Calculated properties

[DFT-r2SCAN] orthorhombic AlAs3GaIn2N (No. 25): atomic volume = 22.0 Å^3/atom